{"formula": "SrPb2BaO4", "sg": "Cmmm", "xc": "PBEsol", "remark": "doubtful: the cell and its end members may not have kept one structure", "energy of mixing from Ba3SrO4 and Pb3SrO4 in the Cmmm structure [meV/atom]": -35.00}
{"formula": "Ba2PbSrO4", "sg": "Cmmm", "xc": "MS0", "remark": "doubtful: the cell and its end members may not have kept one structure", "energy of mixing from Ba3SrO4 and Pb3SrO4 in the Cmmm structure [meV/atom]": -8.205}